Crystal  Symmetry  Method  Result
Ba5Se4S  Immm  r²SCAN + spin-orbit coupling  energy separation of the spin-split valence bands 0.00 meV; valence-band spin-splitting constant 0.00 eV Å; spin-splitting energy ΔE (CB) 0.00 meV; spin-splitting parameter α of the conduction band 0.00 eV Å
C35H38O5  P1  r²SCAN + spin-orbit coupling  energy separation of the spin-split valence bands 1 meV; spin-splitting energy ΔE (CB) 0.00 meV